First-principles data

Calculations on a top Cu atom (originally bonded to 3 Br) on CuBr(110) facet (simulation cell with a 1.78 nm² cross-section parallel to the surface) with r2SCAN+rVV10 (remark: the whole slab distorted, so it may not be the real surface) yield a Bader charge of the Cu atom of 0.51 e and a length of the Cu atom's shortest bond to the surface of 2.36 Å.

With RPBE//rev-vdW-DF2, we obtain for Rh(acac)3(a) + O(a) = Rh(acac)2(a) + CH3C(O)2CHC(CH3)O(a) on Rh(211) (acac: acetylacetonate) (remark: this method puts whole depositions too far uphill) a reaction energy (each species adsorbed separately) of 0.35 eV.